According to r2SCAN+D4, a neutral Cd-on-Zn antisite defect in ordered Cd0.5Zn0.5Se [I-42d] (32-atom cell, from the pure elements) has a defect formation energy of 0.28 eV.

At the r2SCAN+SOC level, a (100) slab of Bi3 La1 [I4/mmm] (7.1 Å film) shows a theoretical bandgap energy of 0.00 eV.

According to vdW-DF2, a (110) slab of Pb1 Sr3 Te4 [P4/mmm] (16.4 Å film) (remark: doubtful: it includes the strain energy of another functional's geometry) has a surface energy σ of 0.33 J/m^2.

At the SCAN level, Al1 Ga1 P2 Se4 Te4 [P1] shows a mean atomic volume of 30.0 Å³/atom.

According to GGA-PBEsol, ordered Mg0.25Zn0.75Rh [R-3m] has a formation energy of -0.38 eV per atom.

At the HISS+SOC level, the (0001) surface of Sc2Te3 [R-3c] (6.6 Å film) shows a theoretical bandgap energy of 1.71 eV.

According to HSE, the (100) surface of Sr2Zn3As2O2 [I4/mmm] (4.1 Å film) has an avg. NN distance rNN of 2.286 Å, a separation of the film's two opposite outermost atomic planes of 3.449 Å and a separation of the closest pair of atoms of 2.050 Å.

According to MACE-MPA-0 (machine-learned potential), a neutral S monovacancy (site 2 of 2) in C1 S4 Se3 Y8 [R-3m] (32-atom cell, from the pure elements) has a defect formation energy of 4.25 eV.